Simulation summary

Within r2SCAN meta-GGA, a Ga atom (bonded to 4 O; 3.60 Å from the defect) at an O vacancy holding one H (charge -1; as H on metal; the missing O was bonded to 1 In and 2 Ga; nearest metals Ga at 1.6 Å, In at 1.6 Å, Ga at 2.2 Å, In at 3.1 Å and Ga at 3.6 Å) in amorphous InGaZnO4 (cooled at 3 K/ps) (remark: such values missed their lab check; a learned potential made the glass; metals trap two of the electrons, and in HSE06 such forms are almost never as stable as charge +1) is found to have a quadrupole coupling C_Q of ⁷¹Ga of 10.7 MHz and a field-gradient asymmetry η of 0.64.